First-principles data

Bi on amorphous HfO2 was studied in r2SCAN meta-GGA (remark: a learned potential made the glass; this method failed a lab check: effective work function on HfO₂), where its effective work function equals 4.42 eV.
Within r2SCAN meta-GGA, Nb3Lu on a-ZrO2 (remark: a learned potential made the glass; this method failed a lab check: effective work function on HfO₂) is found to have an effective work function of 3.62 eV.
Within r2SCAN meta-GGA, Ga3Y on a-ZrO2 (remark: a learned potential made the glass; this method failed a lab check: effective work function on HfO₂) is found to have an effective work function of 3.71 eV.
Within r2SCAN meta-GGA, HfTa on a-ZrO2 (remark: a learned potential made the glass; this method failed a lab check: effective work function on HfO₂) is found to have an effective work function of 3.69 eV.
WZr on a-Al2O3 was studied in r2SCAN meta-GGA (remark: a learned potential made the glass; this method failed a lab check: effective work function on HfO₂), where its effective work function equals 3.71 eV.
Within r2SCAN meta-GGA, HfPb on a-ZrO2 (remark: a learned potential made the glass; this method failed a lab check: effective work function on HfO₂) is found to have an effective work function of 3.64 eV.
Within r2SCAN meta-GGA, LaPt on a-SiO2 (remark: a learned potential made the glass) is found to have an effective work function of 3.02 eV, a work function of the parted electrode of 2.49 eV and a unrelaxed work of separation of 1.74 J/m².
Pt3Ag on a-Al2O3 was studied in r2SCAN meta-GGA (remark: a learned potential made the glass; this method failed a lab check: effective work function on HfO₂), where its effective work function equals 4.83 eV.
Within r2SCAN meta-GGA, AgIr on a-ZrO2 (remark: a learned potential made the glass; this method failed a lab check: effective work function on HfO₂) is found to have an effective work function of 4.11 eV.